{"formula": "Th3WN6", "sg": "Cmc21", "xc": "r2SCAN", "formation energy per atom [eV atom⁻¹]": -1.67}
{"formula": "TiMnLiO4", "sg": "No. 95", "xc": "r²SCAN+U", "bulk modulus K [GPa]": 122}